When In2AlPSbAs [Pm] is calculated with r²SCAN+rVV10 (remark: doubtful: it includes the strain energy of another functional's geometry), the E_f is -0.3 eV/atom.
We ran PBEsol on RbTlIn2ICl3 [Pm] and found that its E_f is -1.0 eV/atom.
When Sc2Rh4Zn2B (scandium rhodium zinc boride) [I4/mmm] is calculated with BEEF-vdW, the E_f is -0.7 eV/atom.
We ran PET-OMAD-S (machine-learned potential) on Sc3Sb2S [P-3m1] and found that its E_f is -1.3 eV/atom.
When cesium hexafluorobromate(V) (CsBrF6) [R-3m] is calculated with r²SCAN-L (remark: doubtful: it includes the strain energy of another functional's geometry), the E_f is -1.5 eV/atom.
When Ca2Pd3Sb (calcium palladium antimonide) [P63/mmc] is calculated with HSE06 (remark: doubtful: it includes the strain energy of another functional's geometry), the E_f is -0.9 eV/atom.
We ran LDA on the Ag-In-Sn compound AgIn2Sn2 [I4mm] (remark: doubtful: it includes the strain energy of another functional's geometry) and found that its E_f is 0.1 eV/atom.
When SrCuAs (strontium copper arsenide) [P-6m2] is calculated with PBEsol, the E_f is -0.8 eV/atom.